{"compound": "AuAg4Sn intermetallic", "system": "(010)-cut slab, thickness t ≈ 9 Å (ordered-cell indices)", "method": "r²SCAN", "DOS within ~0.2 eV of E_F [states/eV per atom]": 0.326}
{"compound": "Sc3CuZn3Si2", "space_group": "P-62m", "system": "(10-10) surface, 22.1 Å film", "method": "BEEF-vdW", "DOS within ~0.2 eV of E_F [states/eV per atom]": 0.405}
{"compound": "FePt2 intermetallic", "space_group": "P-62m", "system": "(10-10) face, d_slab = 6.4 Å", "method": "GGA-PBEsol", "DOS within ~0.2 eV of E_F [states/eV per atom]": 0.895, "spin polarisation in the vicinity of the Fermi level [%]": -47.56, "largest on-site spin moment [Bohr magnetons]": 3.203}
{"compound": "TiRu2Si (titanium ruthenium silicide)", "space_group": "Fm-3m", "system": "(110) face, d_slab = 6.3 Å", "method": "optB88-vdW", "DOS within ~0.2 eV of E_F [states/eV per atom]": 0.615}
{"compound": "Ca4Al2N (calcium aluminum nitride)", "space_group": "I41/amd", "system": "(110) face, d_slab = 8.5 Å", "method": "TM", "DOS within ~0.2 eV of E_F [states/eV per atom]": 0.439}
{"compound": "NbFeP (niobium iron phosphide)", "space_group": "Pnma", "system": "(010) face, d_slab = 7.1 Å", "method": "LDA", "DOS within ~0.2 eV of E_F [states/eV per atom]": 1.002, "spin polarisation in the vicinity of the Fermi level [%]": -15.04, "largest on-site spin moment [Bohr magnetons]": 1.155}
{"compound": "YSc2CuAl3Ge2", "space_group": "Amm2", "system": "(010) face, d_slab = 17.7 Å", "method": "vdW-DF", "DOS within ~0.2 eV of E_F [states/eV per atom]": 0.456}
{"compound": "Zr2Ir6B (zirconium iridium boride)", "space_group": "Fm-3m", "system": "(111) face, d_slab = 18.6 Å", "method": "r²SCAN", "DOS within ~0.2 eV of E_F [states/eV per atom]": 0.392}
{"compound": "Ag7Cu3 intermetallic", "space_group": "P4mm", "system": "(110) face, d_slab = 8.0 Å", "method": "r²SCAN", "remark": "doubtful", "DOS within ~0.2 eV of E_F [states/eV per atom]": 0.245}
{"compound": "CaAu2Al intermetallic", "space_group": "R-3m", "method": "PBEsol+D3(BJ)", "DOS within ~0.2 eV of E_F [states/eV per atom]": 0.457, "average v_F [10⁵ m/s]": 7.842}
{"compound": "LuCo2Ge2 (lutetium cobalt germanide)", "space_group": "I4/mmm", "method": "r²SCAN", "DOS within ~0.2 eV of E_F [states/eV per atom]": 0.468}
{"compound": "Ta2Nb4CN5", "space_group": "C2/m", "system": "(100) face, d_slab = 5.6 Å", "method": "MS-B86bl", "DOS within ~0.2 eV of E_F [states/eV per atom]": 0.452}
{"compound": "AgIn5Sb", "space_group": "I4mm", "method": "HSE12s", "DOS within ~0.2 eV of E_F [states/eV per atom]": 0.424}
{"compound": "In2Ga3N3As2", "space_group": "Cm", "method": "LDA", "DOS within ~0.2 eV of E_F [states/eV per atom]": 0.082}
{"compound": "Bi2SbTe", "space_group": "R-3m", "system": "(11-20) face, d_slab = 13.8 Å", "method": "r²SCAN", "remark": "doubtful", "DOS within ~0.2 eV of E_F [states/eV per atom]": 0.275}
{"compound": "Mg2Pd4AuBi intermetallic", "space_group": "R-3m", "system": "(11-20) face, d_slab = 6.8 Å", "method": "HSE12s", "DOS within ~0.2 eV of E_F [states/eV per atom]": 0.484}